Computed values

## Cs3MnI5 in I4/mcm, Ra substituting for Cs (10-fold site), 1 in 12
AM05 results
total spin magnetic moment of the cell: 19 μB
max. atomic spin moment ms: 4.134 μB

## Pb2As3O6Br in P21/m, Si substituting for As (site 1 of 3), 1 in 12
r2SCAN meta-GGA results
total spin magnetic moment of the cell: 1 μB

## In4PAs2Sb in I-4, neutral As interstitial, 32-atom cell
DFT (PBEsol) results
remark: doubtful
total spin magnetic moment of the cell: 0.184 μB
max. atomic spin moment ms: 0.041 μB

## Bi3Te2Se in P-3m1, Mo substituting for Bi (site 2 of 3), 1 in 18
DFT-LDA results
remark: doubtful: the moment doesn't fit the electron count, so bands are partly filled on this k-mesh
total spin magnetic moment of the cell: 2.89 μB
max. atomic spin moment ms: 2.192 μB

## GeSi11 in R3, neutral Si vacancy (site 3 of 7), 48-atom cell
r2SCAN+rVV10 results
total spin magnetic moment of the cell: 2 μB
max. atomic spin moment ms: 0.253 μB

## InGaN2 in Pc, neutral Ga vacancy (site 1 of 2), 32-atom cell
DFT (PBEsol) results
total spin magnetic moment of the cell: 2.975 μB
max. atomic spin moment ms: 0.531 μB

## trirutile-type magnesium tantalate, Sc incorporated on the Ta sublattice (Sc(Ta)), 1 of 8 replaced
SCAN+rVV10 results
remark: doubtful: the moment doesn't fit the electron count, so bands are partly filled on this k-mesh
total spin magnetic moment of the cell: 0.895 μB
max. atomic spin moment ms: 0.230 μB

## Li3N in P6/mmm, S substituting for N, 1 in 8
LAK results
remark: doubtful: the moment doesn't fit the electron count, so bands are partly filled on this k-mesh
total spin magnetic moment of the cell: 0.703 μB
max. atomic spin moment ms: 0.032 μB

## Ag3MnP2O8 in P-1, neutral O interstitial, 42-atom cell
N12 results
remark: doubtful: the run may have ended in a false, metastable or unconverged electronic or spin state
total spin magnetic moment of the cell: 14 μB

## Ca3Mn6S2I16 in C2/m, close pair
r2SCAN+rVV10 results
total spin magnetic moment of the cell: 28 μB
max. atomic spin moment ms: 4.626 μB
pair binding energy (negative = bound): -0.692 eV

## monoclinic Cd3Zn2S4Te in No. 5, Au incorporated on the Cd sublattice (Au(Cd)) (site 1 of 3), 1 of 9 replaced
DSH results
remark: doubtful: a missing or small moment may come from starting with too little spin, or none
total spin magnetic moment of the cell: 0.000 μB
max. atomic spin moment ms: 0.000 μB

## rhombohedral HgMnF6 in No. 148, neutral F self-interstitial (F(i)), calculated in a cell of 32 atoms
DFT-LDA results
total spin magnetic moment of the cell: 13 μB
max. atomic spin moment ms: 2.815 μB

## cubic NaAg3S2 in No. 227, Ni incorporated on the Ag sublattice (Ni(Ag)), 1 of 12 replaced
AK13 results
total spin magnetic moment of the cell: 1 μB
max. atomic spin moment ms: 0.922 μB

## CaSeO4 in Cmce, V substituting for Se, 1 in 4
r2SCAN meta-GGA results
total spin magnetic moment of the cell: 1 μB
max. atomic spin moment ms: 0.579 μB

## GeHfO3 in R3m, Ta substituting for Hf, 1 in 9
rev-vdW-DF2 results
total spin magnetic moment of the cell: 0.999 μB
max. atomic spin moment ms: 0.500 μB

## tetragonal CuTi4InSe8 in No. 119, neutral Cu-on-Se antisite defect (Cu(Se)) (next to 1 Cu and 3 Ti), calculated in a cell of 28 atoms
HSE06 hybrid DFT results
total spin magnetic moment of the cell: 7 μB
max. atomic spin moment ms: 0.929 μB

## SrCaAgBi in F-43m, Cd substituting for Ag, 1 in 8
r2SCAN meta-GGA results
remark: doubtful: the moment doesn't fit the electron count, so bands are partly filled on this k-mesh
total spin magnetic moment of the cell: 0.604 μB
max. atomic spin moment ms: 0.089 μB

## double perovskite Ba2CoMoO6, W incorporated on the Mo sublattice (W(Mo)), 1 of 4 replaced
r2SCAN meta-GGA results
total spin magnetic moment of the cell: 12 μB
max. atomic spin moment ms: 2.722 μB

## NaRhSe2 in R-3m, neutral Rh-on-Se antisite, 28-atom cell
r2SCAN+rVV10 results
total spin magnetic moment of the cell: 1 μB
max. atomic spin moment ms: 0.744 μB

## rhombohedral InGa6N7 in No. 146, C incorporated on the N sublattice (C(N)) (site 1 of 3), 1 of 14 replaced
DFT-LDA results
remark: doubtful: the moment doesn't fit the electron count, so bands are partly filled on this k-mesh
total spin magnetic moment of the cell: 0.784 μB
max. atomic spin moment ms: 0.110 μB

## trigonal RbCrS2O8 in No. 147, P incorporated on the O sublattice (P(O)) (4-fold site), 1 of 24 replaced
DFT-LDA results
remark: doubtful: the run may have ended in a false, metastable or unconverged electronic or spin state
total spin magnetic moment of the cell: 8 μB

## Cu2CdGeTe4 in I-42m, Ti substituting for Cu, 1 in 8
DFT-LDA results
remark: doubtful: the moment doesn't fit the electron count, so bands are partly filled on this k-mesh
total spin magnetic moment of the cell: 1.516 μB
max. atomic spin moment ms: 1.368 μB

## monoclinic CsGaS3 in No. 14, neutral Ga-site vacancy (V(Ga)), calculated in a cell of 40 atoms
DFT (PBEsol) results
total spin magnetic moment of the cell: 1 μB
max. atomic spin moment ms: 0.277 μB

## La2ZnCrO6 in R-3, Al substituting for Zn, 1 in 4
MVS results
total spin magnetic moment of the cell: 9 μB
max. atomic spin moment ms: 2.504 μB

## β-lutetium pyrosilicate, Rh incorporated on the Si sublattice (Rh(Si)), with 25% rhodium
optB88-vdW results
total spin magnetic moment of the cell: 1 μB
max. atomic spin moment ms: 0.545 μB

## BaPbCl4 in P4/mmm, neutral Cl vacancy, 24-atom cell
BLYP results
remark: doubtful: this method may have relaxed the cell to another structure than the given one
total spin magnetic moment of the cell: 0.000 μB
max. atomic spin moment ms: 0.000 μB

## zircon-type lanthanum vanadate, Gd incorporated on the vanadium sublattice (Gd(V)), 1 of 6 replaced
PBEsol+SOC results
total spin magnetic moment of the cell: 4.959 μB
max. atomic spin moment ms: 6.452 μB
max. abs. orbital moment on a single atom: 0.059 μB

## m-lanthanum niobate, In incorporated on the Nb sublattice (In(Nb)), 1 of 4 replaced
DFT-LDA results
total spin magnetic moment of the cell: 2 μB
max. atomic spin moment ms: 0.365 μB

## trigonal In4GaAlP6 in No. 156, neutral P-site vacancy (V(P)) (site 2 of 6), calculated in a cell of 48 atoms
r2SCAN meta-GGA results
remark: doubtful: the moment doesn't fit the electron count, so bands are partly filled on this k-mesh
total spin magnetic moment of the cell: 0.556 μB
max. atomic spin moment ms: 0.039 μB

## keutschite (AgCu2AsS4), neutral S-on-As antisite defect (S(As)), calculated in a cell of 40 atoms
DFT (PBEsol) results
remark: doubtful: the moment doesn't fit the electron count, so bands are partly filled on this k-mesh
total spin magnetic moment of the cell: 0.755 μB
max. atomic spin moment ms: 0.069 μB

## monoclinic CrMn2AuN in No. 3, As incorporated on the Au sublattice (As(Au)), 1 of 6 replaced
HSE06 hybrid DFT results
total spin magnetic moment of the cell: 0.366 μB
max. atomic spin moment ms: 3.886 μB

## orthorhombic MnBiS2Cl in No. 62, neutral S-on-Bi antisite defect (S(Bi)), calculated in a cell of 40 atoms
r2SCAN+rVV10 results
remark: not the ground state
total spin magnetic moment of the cell: 37 μB
max. atomic spin moment ms: 4.515 μB